Calculated properties

GGA-PBE gives VBaCsS4 (space group No. 11) a formation energy of -1.4 eV atom⁻¹.